HSE run on AgZn2GaS4 (space group C2, #5) finished: density = 4.361 g/cm³, mean distance to the nearest neighbour = 2.341 Å